We ran DFT-PBEsol on CsCdBiBr6 in P312, #149 and found that its volume per atom is 40.6 A^3/atom.

We ran OFR2 on Ta2Ru3Al in Cmmm, #65 and found that its volume per atom is 14.8 A^3/atom.